First-principles data

At the unimolecular rate theory on ωB97M-V//PBE0-D3(BJ) level, gaseous RhH(PF3)4 (10 Pa in 100 Pa of N2) (remark: this method missed its lab check on main-group rates) shows a log10 of an upper bound on the summed rates of all one-step unimolecular decomposition channels in s⁻¹ at 100 °C of 2.6.
According to unimolecular rate theory on CCSD(T)//PBE0-D3(BJ), gaseous cyclo[CH2CH2CHCHCHCHCHCH] (10 Pa in 100 Pa of N2) (remark: the same calculation in ωB97M-V missed its lab check on main-group rates; faster routes may be missing) has a log10 of an upper bound on the summed rates of all one-step unimolecular decomposition channels in s⁻¹ at 100 °C of -18.0, a log10 of an upper bound on the summed rates of all one-step unimolecular decomposition channels in s⁻¹ at 200 °C of -10.7, a log10 of an upper bound on the summed rates of all one-step unimolecular decomposition channels in s⁻¹ at 300 °C of -5.9, a log10 of an upper bound on the summed rates of all one-step unimolecular decomposition channels in s⁻¹ at 400 °C of -2.5 and a temperature at which the upper bound on the total single-step unimolecular decomposition rate constant reaches 0.01 s⁻¹ of 415 °C.
At the unimolecular rate theory on ωB97M-V//PBE0-D3(BJ) level, gaseous Al(acac)Cl2 (10 Pa in 100 Pa of N2, acac: acetylacetonate) (remark: this method missed its lab check on main-group rates; faster routes may be missing) shows a log10 of an upper bound on the summed rates of all one-step unimolecular decomposition channels in s⁻¹ at 100 °C of -28.6 and a log10 of an upper bound on the summed rates of all one-step unimolecular decomposition channels in s⁻¹ at 200 °C of -18.0.